Relaxed structures from a DFT study of the etch step (*Si)SiCl3 + *Ge-Cl → *Si-*Ge + SiCl4(g), where the two that stay were already bonded before the step (SiCl4 leaving, with a neighbour's Cl; once the site has reacted with 2 Cl2) on Si0.5Ge0.5(100)-(2×1), with one Cl on each dimer atom

They can include metastable forms, forms that only their symmetry keeps from distorting, and reference structures, such as a clean host or a free molecule. Many lattices were held, and may come from another functional. Learned potentials proposed many of the starting structures, and made any amorphous part.

A slab (12 Cl, 28 Ge, 16 H and 28 Si atoms), relaxed in r2SCAN+rVV10 with the first 32 atoms held:
84
Lattice="11.0667 0 0 0 11.0667 0 0 0 30" pbc="T T F"
H 3.6 0.84 6.01
H 9.13 0.84 6.01
H 4.7 1.92 6.01
H 10.25 1.96 6.03
H 0.81 3.58 6.04
H 6.37 3.6 6.01
H 1.93 4.69 6.02
H 7.49 4.72 6.04
H 9.12 6.34 6.04
H 3.59 6.37 6
H 4.72 7.49 6.03
H 10.25 7.49 6.04
H 0.82 9.11 6.04
H 6.35 9.12 6.04
H 1.93 10.23 6.01
H 7.46 10.23 6.01
Ge 2.77 0 6.95
Ge 8.3 0 6.95
Si 0 2.77 6.95
Ge 5.53 2.77 6.95
Ge 2.77 5.53 6.95
Si 8.3 5.53 6.95
Si 0 8.3 6.95
Si 5.53 8.3 6.95
Si 1.38 1.38 8.34
Ge 6.92 1.38 8.34
Si 4.15 4.15 8.34
Ge 9.68 4.15 8.34
Si 1.38 6.92 8.34
Si 6.92 6.92 8.34
Ge 4.15 9.68 8.34
Ge 9.68 9.68 8.34
Si 2.739 2.795 9.643
Ge 5.542 5.52 9.712
Si 0.013 5.595 9.688
Si 8.28 8.305 9.689
Si 5.551 11.038 9.743
Ge 11.063 0.022 9.769
Ge 8.349 2.696 9.788
Ge 2.731 8.283 9.757
Ge 4.062 1.346 11.025
Si 6.929 4.11 11.031
Si 1.401 4.218 10.973
Ge 9.658 6.967 11.093
Si 1.335 9.659 11.121
Ge 4.183 6.941 11.193
Ge 6.996 9.682 11.18
Si 9.723 1.344 11.258
Si 0.081 2.882 12.325
Si 8.224 5.515 12.334
Ge 5.552 2.707 12.364
Si 2.681 10.998 12.434
Ge 2.747 5.49 12.542
Si 5.617 8.298 12.576
Ge 11.024 8.402 12.628
Ge 8.411 10.981 12.806
Si 1.468 1.569 13.664
Ge 9.678 4.2 13.704
Si 6.899 6.742 13.838
Si 4.216 9.769 13.76
Ge 4.253 4.105 13.868
Ge 6.836 1.367 13.982
Ge 1.301 6.874 13.961
Si 9.699 9.54 14.382
Cl 10.914 1.359 14.974
Ge 3.281 2.25 15.046
Ge 7.838 3.299 15.043
Si 4.945 0.47 15.146
Si 6.049 4.962 15.133
Si 10.561 5.866 15.144
Ge 2.816 8.414 15.092
Ge 8.713 7.474 15.157
Cl 1.879 10.152 16.049
Cl 3.864 7.483 16.711
Si 10.103 10.123 16.734
Cl 2.587 2.66 17.048
Cl 0.035 5.124 16.963
Cl 8.095 10.482 16.995
Cl 5.065 0.007 17.132
Cl 8.411 2.895 17.09
Cl 5.513 4.822 17.107
Cl 7.76 7.24 17.109
Cl 10.708 8.39 17.654
Cl 10.899 0.484 17.971

A slab (12 Cl, 28 Ge, 16 H and 28 Si atoms), relaxed in r2SCAN+rVV10 with the first 32 atoms held:
84
Lattice="11.0667 0 0 0 11.0667 0 0 0 30" pbc="T T F"
H 3.6 0.84 6.01
H 9.13 0.84 6.01
H 4.7 1.92 6.01
H 10.25 1.96 6.03
H 0.81 3.58 6.04
H 6.37 3.6 6.01
H 1.93 4.69 6.02
H 7.49 4.72 6.04
H 9.12 6.34 6.04
H 3.59 6.37 6
H 4.72 7.49 6.03
H 10.25 7.49 6.04
H 0.82 9.11 6.04
H 6.35 9.12 6.04
H 1.93 10.23 6.01
H 7.46 10.23 6.01
Ge 2.77 0 6.95
Ge 8.3 0 6.95
Si 0 2.77 6.95
Ge 5.53 2.77 6.95
Ge 2.77 5.53 6.95
Si 8.3 5.53 6.95
Si 0 8.3 6.95
Si 5.53 8.3 6.95
Si 1.38 1.38 8.34
Ge 6.92 1.38 8.34
Si 4.15 4.15 8.34
Ge 9.68 4.15 8.34
Si 1.38 6.92 8.34
Si 6.92 6.92 8.34
Ge 4.15 9.68 8.34
Ge 9.68 9.68 8.34
Si 2.733 2.793 9.657
Si 0.046 5.535 9.686
Ge 5.543 5.53 9.726
Si 8.266 8.293 9.682
Si 5.518 11.055 9.735
Ge -0.001 0.04 9.758
Ge 8.334 2.738 9.791
Ge 2.757 8.277 9.751
Ge 9.662 6.9 11.013
Ge 4.058 1.372 11.057
Si 1.409 4.167 11.054
Si 6.936 4.154 11.077
Ge 6.905 9.65 11.138
Si 1.381 9.689 11.071
Si 9.733 1.401 11.226
Ge 4.177 6.923 11.228
Ge 5.53 2.769 12.395
Si 8.268 5.541 12.394
Ge 11.056 8.335 12.419
Si 0.082 2.851 12.463
Si 2.665 11.028 12.466
Ge 2.765 5.464 12.605
Si 5.568 8.298 12.648
Ge 8.347 11.02 12.595
Si 1.445 1.502 13.825
Ge 9.702 4.23 13.821
Si 4.134 9.787 13.833
Ge 6.843 1.36 13.896
Si 6.965 6.807 13.909
Ge 1.283 6.907 13.911
Si 9.712 9.578 13.912
Ge 4.291 4.127 14.009
Ge 3.323 2.22 15.149
Ge 7.878 3.209 15.065
Ge 8.808 7.74 15.112
Si 5.026 0.444 15.154
Cl 11.057 0.981 15.224
Si 6.188 4.984 15.209
Si 10.549 6.011 15.184
Ge 2.711 8.414 15.161
Cl 4.006 7.215 16.401
Cl 1.581 9.552 16.607
Cl 8.472 2.587 17.059
Cl 11.028 5.503 17.1
Cl 8.142 8.243 17.117
Cl 5.48 10.938 17.059
Cl 2.7 2.678 17.166
Cl 6.062 5.131 17.25
Si 9.981 10.422 18.836
Cl 0.207 0.909 19.159
Cl 10.74 8.733 19.7
Cl 8.175 10.861 19.69

A slab (12 Cl, 28 Ge, 16 H and 28 Si atoms), relaxed in r2SCAN+rVV10 with the first 32 atoms held:
84
Lattice="11.0667 0 0 0 11.0667 0 0 0 30" pbc="T T F"
H 3.6 0.84 6.01
H 9.13 0.84 6.01
H 4.7 1.92 6.01
H 10.25 1.96 6.03
H 0.81 3.58 6.04
H 6.37 3.6 6.01
H 1.93 4.69 6.02
H 7.49 4.72 6.04
H 9.12 6.34 6.04
H 3.59 6.37 6
H 4.72 7.49 6.03
H 10.25 7.49 6.04
H 0.82 9.11 6.04
H 6.35 9.12 6.04
H 1.93 10.23 6.01
H 7.46 10.23 6.01
Ge 2.77 0 6.95
Ge 8.3 0 6.95
Si 0 2.77 6.95
Ge 5.53 2.77 6.95
Ge 2.77 5.53 6.95
Si 8.3 5.53 6.95
Si 0 8.3 6.95
Si 5.53 8.3 6.95
Si 1.38 1.38 8.34
Ge 6.92 1.38 8.34
Si 4.15 4.15 8.34
Ge 9.68 4.15 8.34
Si 1.38 6.92 8.34
Si 6.92 6.92 8.34
Ge 4.15 9.68 8.34
Ge 9.68 9.68 8.34
Si 2.734 2.793 9.656
Si 0.045 5.537 9.686
Ge 5.543 5.53 9.725
Si 8.267 8.292 9.682
Si 5.52 11.052 9.735
Ge -0.001 0.039 9.759
Ge 8.335 2.737 9.791
Ge 2.755 8.278 9.752
Ge 9.662 6.901 11.015
Ge 4.058 1.369 11.053
Si 1.409 4.168 11.051
Si 6.936 4.152 11.075
Ge 6.907 9.648 11.139
Si 1.378 9.688 11.075
Si 9.733 1.399 11.227
Ge 4.176 6.922 11.227
Ge 5.531 2.765 12.391
Si 8.267 5.54 12.392
Ge 11.052 8.337 12.428
Si 0.083 2.851 12.46
Si 2.668 11.026 12.465
Ge 2.762 5.464 12.604
Si 5.568 8.295 12.646
Ge 8.348 11.018 12.599
Si 1.448 1.501 13.821
Ge 9.703 4.23 13.818
Si 4.137 9.785 13.831
Ge 6.843 1.359 13.895
Si 6.962 6.802 13.908
Ge 1.282 6.907 13.915
Si 9.707 9.577 13.925
Ge 4.289 4.122 14.002
Ge 3.324 2.218 15.148
Ge 7.878 3.209 15.06
Ge 8.802 7.733 15.118
Si 5.028 0.441 15.153
Cl 11.055 0.973 15.212
Si 6.183 4.978 15.205
Si 10.547 6.008 15.188
Ge 2.714 8.415 15.161
Cl 4.004 7.207 16.398
Cl 1.601 9.566 16.608
Cl 8.475 2.59 17.055
Cl 11.026 5.496 17.103
Cl 8.121 8.218 17.121
Cl 5.486 10.935 17.056
Cl 2.698 2.68 17.163
Cl 6.043 5.108 17.246
Si 9.958 10.46 18.801
Cl 0.178 0.952 19.124
Cl 10.725 8.777 19.669
Cl 8.153 10.892 19.658

A slab (12 Cl, 28 Ge, 16 H and 28 Si atoms), relaxed in r2SCAN+rVV10 with the first 32 atoms held:
84
Lattice="11.0667 0 0 0 11.0667 0 0 0 30" pbc="T T F"
H 3.6 0.84 6.01
H 9.13 0.84 6.01
H 4.7 1.92 6.01
H 10.25 1.96 6.03
H 0.81 3.58 6.04
H 6.37 3.6 6.01
H 1.93 4.69 6.02
H 7.49 4.72 6.04
H 9.12 6.34 6.04
H 3.59 6.37 6
H 4.72 7.49 6.03
H 10.25 7.49 6.04
H 0.82 9.11 6.04
H 6.35 9.12 6.04
H 1.93 10.23 6.01
H 7.46 10.23 6.01
Ge 2.77 0 6.95
Ge 8.3 0 6.95
Si 0 2.77 6.95
Ge 5.53 2.77 6.95
Ge 2.77 5.53 6.95
Si 8.3 5.53 6.95
Si 0 8.3 6.95
Si 5.53 8.3 6.95
Si 1.38 1.38 8.34
Ge 6.92 1.38 8.34
Si 4.15 4.15 8.34
Ge 9.68 4.15 8.34
Si 1.38 6.92 8.34
Si 6.92 6.92 8.34
Ge 4.15 9.68 8.34
Ge 9.68 9.68 8.34
Si 2.737 2.789 9.658
Si 0.044 5.532 9.681
Ge 5.543 5.531 9.718
Si 8.266 8.29 9.683
Si 5.518 11.048 9.743
Ge 0.001 0.039 9.763
Ge 8.343 2.737 9.791
Ge 2.744 8.289 9.755
Si 1.41 4.164 11.048
Ge 9.67 6.899 11.007
Ge 4.04 1.354 11.067
Si 6.932 4.151 11.066
Si 1.361 9.684 11.099
Ge 6.927 9.663 11.147
Si 9.73 1.393 11.23
Ge 4.177 6.929 11.209
Ge 5.549 2.742 12.379
Si 8.257 5.552 12.386
Si 0.092 2.84 12.46
Ge 11.033 8.308 12.459
Si 2.628 11.034 12.509
Ge 2.786 5.458 12.583
Si 5.556 8.312 12.627
Ge 8.41 10.97 12.62
Ge 9.709 4.234 13.792
Si 4.139 9.8 13.832
Ge 6.892 1.348 13.875
Si 1.461 1.553 13.887
Si 6.935 6.843 13.924
Ge 1.338 6.899 13.907
Ge 4.329 4.135 13.97
Si 9.962 9.788 14.043
Ge 8.958 7.811 14.652
Ge 7.891 3.225 15.045
Si 5.07 0.453 15.135
Ge 3.39 2.248 15.15
Si 10.561 6.034 15.113
Si 6.199 4.987 15.191
Ge 2.727 8.433 15.172
Cl 0.092 1.286 15.435
Cl 4.013 7.236 16.432
Cl 1.615 9.599 16.61
Cl 5.534 10.925 17.043
Cl 8.457 2.689 17.074
Cl 10.893 5.621 17.09
Cl 2.838 2.71 17.194
Cl 5.992 5.067 17.233
Cl 7.87 7.95 17.61
Cl 9.667 10.672 18.111
Si 8.761 9.125 19.024
Cl 10.107 8.02 20.037
Cl 7.322 9.793 20.267

A slab (8 Cl, 28 Ge, 16 H and 27 Si atoms), relaxed in r2SCAN+rVV10 with the first 32 atoms held:
79
Lattice="11.0667 0 0 0 11.0667 0 0 0 30" pbc="T T F"
H 3.6 0.84 6.01
H 9.13 0.84 6.01
H 4.7 1.92 6.01
H 10.25 1.96 6.03
H 0.81 3.58 6.04
H 6.37 3.6 6.01
H 1.93 4.69 6.02
H 7.49 4.72 6.04
H 9.12 6.34 6.04
H 3.59 6.37 6
H 4.72 7.49 6.03
H 10.25 7.49 6.04
H 0.82 9.11 6.04
H 6.35 9.12 6.04
H 1.93 10.23 6.01
H 7.46 10.23 6.01
Ge 2.77 0 6.95
Ge 8.3 0 6.95
Si 0 2.77 6.95
Ge 5.53 2.77 6.95
Ge 2.77 5.53 6.95
Si 8.3 5.53 6.95
Si 0 8.3 6.95
Si 5.53 8.3 6.95
Si 1.38 1.38 8.34
Ge 6.92 1.38 8.34
Si 4.15 4.15 8.34
Ge 9.68 4.15 8.34
Si 1.38 6.92 8.34
Si 6.92 6.92 8.34
Ge 4.15 9.68 8.34
Ge 9.68 9.68 8.34
Si 2.728 2.803 9.655
Si 0.044 5.52 9.66
Ge 5.544 5.528 9.727
Ge 2.765 8.286 9.74
Si 8.22 8.319 9.692
Ge 11.065 0.033 9.761
Ge 8.338 2.735 9.796
Si 5.545 11.05 9.762
Ge 9.589 6.835 10.919
Ge 4.053 1.372 11.037
Si 6.925 4.138 11.08
Si 1.395 4.176 11.058
Si 1.375 9.669 11.063
Si 9.74 1.399 11.239
Ge 4.197 6.95 11.219
Ge 6.941 9.689 11.266
Ge 11.057 8.156 12.254
Si 2.625 0.016 12.444
Ge 5.574 2.699 12.392
Si 8.232 5.551 12.388
Si 0.042 2.877 12.475
Ge 2.799 5.465 12.564
Si 5.475 8.354 12.723
Ge 8.533 11.004 12.762
Si 1.44 1.576 13.843
Ge 9.602 4.195 13.837
Ge 4.338 4.143 13.924
Ge 1.268 6.829 13.87
Si 7.022 6.933 13.89
Si 3.882 9.778 13.922
Ge 6.848 1.306 13.986
Si 10.182 9.514 13.953
Ge 1.68 9.02 14.873
Ge 3.352 2.288 15.139
Si 10.546 5.935 15.145
Ge 8.958 7.796 15.11
Si 4.937 0.408 15.17
Ge 7.748 3.272 15.152
Si 6.13 5.143 15.153
Cl 0.084 1.071 15.368
Cl 0.031 5.41 17.039
Cl 1.762 9.071 17.04
Cl 5.586 5.623 17.066
Cl 8.373 8.357 17.119
Cl 5.39 10.945 17.093
Cl 2.751 2.758 17.163
Cl 8.315 2.84 17.199

A slab (8 Cl, 28 Ge, 16 H and 27 Si atoms), relaxed in r2SCAN+rVV10 with the first 32 atoms held:
79
Lattice="11.0667 0 0 0 11.0667 0 0 0 30" pbc="T T F"
H 3.6 0.84 6.01
H 9.13 0.84 6.01
H 4.7 1.92 6.01
H 10.25 1.96 6.03
H 0.81 3.58 6.04
H 6.37 3.6 6.01
H 1.93 4.69 6.02
H 7.49 4.72 6.04
H 9.12 6.34 6.04
H 3.59 6.37 6
H 4.72 7.49 6.03
H 10.25 7.49 6.04
H 0.82 9.11 6.04
H 6.35 9.12 6.04
H 1.93 10.23 6.01
H 7.46 10.23 6.01
Ge 2.77 0 6.95
Ge 8.3 0 6.95
Si 0 2.77 6.95
Ge 5.53 2.77 6.95
Ge 2.77 5.53 6.95
Si 8.3 5.53 6.95
Si 0 8.3 6.95
Si 5.53 8.3 6.95
Si 1.38 1.38 8.34
Ge 6.92 1.38 8.34
Si 4.15 4.15 8.34
Ge 9.68 4.15 8.34
Si 1.38 6.92 8.34
Si 6.92 6.92 8.34
Ge 4.15 9.68 8.34
Ge 9.68 9.68 8.34
Si 2.731 2.799 9.658
Si 0.053 5.529 9.688
Ge 5.539 5.532 9.732
Si 8.267 8.291 9.682
Si 5.523 11.056 9.718
Ge 11.057 0.05 9.755
Ge 8.323 2.743 9.8
Ge 2.762 8.269 9.755
Ge 4.09 1.39 11.031
Ge 9.672 6.899 11.009
Si 1.407 4.159 11.075
Si 6.937 4.173 11.094
Ge 6.876 9.635 11.122
Si 1.391 9.709 11.051
Si 9.718 1.391 11.236
Ge 4.174 6.914 11.249
Ge 5.524 2.787 12.408
Si 8.276 5.568 12.401
Ge 0.026 8.344 12.409
Si 2.722 11.03 12.413
Si 0.057 2.848 12.482
Ge 2.746 5.471 12.634
Ge 8.309 11.004 12.59
Si 5.583 8.278 12.664
Si 1.433 1.421 13.757
Ge 9.71 4.276 13.833
Si 9.379 9.217 13.764
Si 4.137 9.779 13.826
Ge 6.829 1.366 13.905
Ge 1.241 6.911 13.943
Si 7.087 6.903 13.941
Ge 4.273 4.125 14.045
Cl 11.022 0.464 14.912
Ge 7.889 3.221 15.042
Si 5.011 0.436 15.152
Ge 3.266 2.181 15.162
Si 6.227 5.029 15.186
Si 10.444 6.12 15.212
Ge 2.703 8.415 15.17
Ge 8.685 7.875 15.599
Cl 4.054 7.155 16.298
Cl 1.707 9.481 16.763
Cl 8.523 2.583 17.021
Cl 0.044 5.461 17.047
Cl 5.49 10.914 17.051
Cl 2.604 2.561 17.185
Cl 6.182 5.204 17.237
